| crystal | symmetry | case | theory | remark | enthalpy of formation [eV atom⁻¹] |
|---|---|---|---|---|---|
| Sn3GeTe3Se | R3m | - | DFT (PBEsol) | - | -0.3 |
| ReCrO4 | No. 215 | - | DFT (PBEsol) | - | -1.3 |
| NbZrHf3C3N2 | No. 44 | - | DFT (PBEsol) | - | -1.3 |
| ordered Ta0.5Nb0.5P | No. 5 | - | PET-OMat-S (machine-learned potential) | - | -1.0 |
| GeSc2S4 | I-4m2 | - | MACE-MPA-0 (machine-learned potential) | - | -1.3 |
| Sr2BaSi6N2O12 | No. 147 | - | WC | doubtful: it includes the strain energy of another functional's geometry | -2.8 |
| ZrSiTe | No. 129 | - | DFT (PBEsol) | - | -0.9 |
| ordered Zr0.5Ti0.5Cu | No. 123 | - | DFT (PBEsol) | doubtful: it includes the strain energy of another functional's geometry | -0.1 |
| Mg2CdZn3Se6 | P31m | - | DFT-LDA | - | -0.8 |
| Li4Ti2SiGeO10 | P-4m2 | - | DFT (PBE) | doubtful: it includes the strain energy of another functional's geometry | -2.5 |
| MoTeSe | C2/m | sheet, 1 layer | rev-vdW-DF2 | - | -0.4 |
| InSbTe3 | No. 9 | - | DFT (PBE) | - | -0.1 |
| Cu2AgPt | No. 25 | - | DFT-LDA | doubtful: it includes the strain energy of another functional's geometry | 0.0 |
| Hf2ZrSe6 | C2/m | sheet, 1 layer | PBE+D3(BJ) | - | -1.2 |
| ordered GaTe0.5Se0.5 | No. 156 | freestanding sheet, layer number N = 1 | r2SCAN+D3(BJ) | doubtful: it includes the strain energy of another functional's geometry | -0.5 |
| Ti2S3Se | Cm | - | PBE+rVV10L | doubtful: it includes the strain energy of another functional's geometry | -1.2 |
| Zr2Ni2In | P4/mbm | - | SevenNet-l3i5 (machine-learned potential) | - | -0.5 |
| Cs2TiBrI5 | I4mm | - | optB88-vdW | - | -1.7 |
| Pb2GeSi3C6 | No. 157 | - | MACE-MPA-0 (machine-learned potential) | - | 0.5 |
| CdZn2MgO4 | No. 6 | - | DFT (PBEsol) | - | -1.6 |
| MoNbSe4 | No. 8 | - | DFT (PBE) | doubtful: it includes the strain energy of another functional's geometry | -0.7 |
| W3MoTaY | No. 160 | - | r2SCAN meta-GGA | doubtful: it includes the strain energy of another functional's geometry | 0.1 |
| SnHfSe2Te2 | No. 6 | freestanding sheet, layer number N = 1 | PBE+D3(BJ) | - | -0.5 |
| ordered Sb2S1.5Te1.5 | No. 12 | - | DFT (PBE) | - | -0.1 |